- (110)-oriented Co₂Hf₃Si₄ surface [C2/m], 3.6 Å thick layer: hybrid DFT (HSE06) (remark: doubtful: it includes the strain energy of another functional's geometry) surface energy σ 2.14 J/m^2
- (100)-oriented Ti₂RuB₂ surface [P4/mbm], 11.6 Å thick layer: SevenNet-l3i5 (machine-learned potential) surface energy σ 2.71 J/m^2